Simulation summary

CuRuF6 (space group P-1), (1-11) surface, ending in half a plane of F over 2 F and CuRu
functional: r2SCAN meta-GGA
tensile surface stress τ averaged over in-plane directions: 1.4 N/m

(123) orthorhombic Sc5ZrIn6 surface (space group Immm), Sc5ZrIn6-terminated, with Sc5ZrIn6 beneath
functional: r2SCAN meta-GGA
tensile surface stress τ averaged over in-plane directions: 1.2 N/m

(001) tetragonal TbMgSn surface (space group I4/mmm), Tb-terminated, with Sn beneath
functional: r2SCAN meta-GGA
tensile surface stress τ averaged over in-plane directions: 0.8 N/m

(110) monoclinic Ca13Al14 surface (space group C2/m), terminated by a half layer of CaAl2, with Ca beneath
functional: r2SCAN meta-GGA
tensile surface stress τ averaged over in-plane directions: 1.1 N/m